| formula | symmetry | case | measured | method | remark | result |
|---|---|---|---|---|---|---|
| monoclinic elemental sulfur | P2<sub>1</sub>/c | - | S (native sulfur, Fddd): band gap 2.6 eV (approximate) | r2SCAN+D3(BJ) | - | calculated electronic band gap 2.52 eV |
| LuTaO4 | I41/amd | - | - | DFT (PBEsol) | - | hole conductivity effective mass (directional harmonic mean) 1.547 m₀; median optical transition energy 8.442 eV |
| orthorhombic Ag<sub>2</sub>PdO<sub>2</sub> | Immm | biaxially strained by +1% in the (010) plane | - | r2SCAN meta-GGA | - | maximum distance from Ag to its first-shell neighbors 2.262 Å; strain perpendicular to the (010) plane -0.767 % |
| cubic Co<sub>7</sub>Pt | Fm-3m | biaxially strained by +3% in the (001) plane | - | rMGGAC | doubtful: the cells may be in different spin or electronic states, so their differences needn't come from the stated change | electronic density of states near the Fermi level (within about 0.2 eV) 0.522 states/eV per atom; spin polarisation near the Fermi level -51.48 %; highest spin moment of any atom 2.029 μ_B |
| hexagonal Ti<sub>2</sub>SC | P6<sub>3</sub>/mmc | - | - | PET-MAD-S 1.6 (machine-learned potential) | - | formation energy -1.47 eV per atom |
| Nb8Mo6FeNi | Fmmm | at 9 GPa | - | r2SCAN meta-GGA | - | maximum distance from Ni to its first-shell neighbors 3.169 Å; volumetric strain -3.726 % |
| trigonal W<sub>2</sub>Ru<sub>7</sub>Co | P3m1 | - | - | DFT (PBEsol) | - | cell volume per atom 13.5 A^3/atom |
| tetragonal MnFe<sub>3</sub>Co<sub>3</sub>Pt | P4mm | - | - | HSE06 hybrid DFT | not the ground state; doubtful: it relaxed to a cell whose proportions differ from the given one's by over 8% | magnetic moment per atom 2.48 Bohr magnetons per atom |